Simulation summary

crystal  symmetry  theory  density of states within about 0.2 eV of the Fermi level [states/eV per atom]  spin polarisation near the Fermi level [%]  largest spin moment on one atom [μB]
Co3PtFe2Re4  #99  r2SCAN meta-GGA  0.689  -13.23  2.452